Calculated properties

unsupported 8-cation-layer ZrO2 (112) slab cleaved from the tetragonal P42/nmc phase, Miller indices referred to a 3.6 × 3.6 × 5.2 Å cell, clean surface by r2SCAN+rVV10 (remark: not checked against measurements; it may have no barrier to the lower form; only metastable) => surface energy (mean of both faces) 1.94 J/m2, energy relative to the bulk monoclinic (P21/c) phase 621.1 meV per cation, energy above the lowest structure found for this film 40 meV per cation, magnitude of the difference between its faces' vacuum levels 0.02 eV
4-atom Al cluster on α-cristobalite SiO2(101) with 4.9 F per 100 Å², lowest-energy structure found, unreacted with the surface by HSE06+D3(BJ)//r2SCAN+rVV10 (remark: the same calculation in r2SCAN+rVV10 missed its lab check; rests on an intact structure that is metastable against reacting with the surface) => binding energy per atom against isolated adatoms (positive if bound) 1.30 eV, binding energy per atom against free atoms (positive if bound) 1.66 eV, energy to split into adsorbed clusters of 2 and 2 atoms 2.47 eV